We ran PET-MAD-S 1.6 (machine-learned potential) on trigonal VTiHfN3 (P-3m1, No. 164) (P-3m1 ordering, 0% unlike pairs) and found that its energy relative to the P3m1 ordering is 13.92 meV/atom.
When tetragonal SnPbCs2Cl6 (P4/mmm, No. 123) (constrained to the Cs2PbSnBr6 lattice) is calculated with HSE06@PBE, the computed bandgap is 2.68 eV.
We ran PW91 on In2Al3PSb4 (R3m) and found that its formation energy per atom is -0.19 eV per atom.
We ran RPBE on tetragonal ordered Cs0.5Li0.5TaO3 (P4/mmm, No. 123) (remark: doubtful: it includes the strain energy of another functional's geometry) and found that its formation energy per atom is -2.23 eV per atom.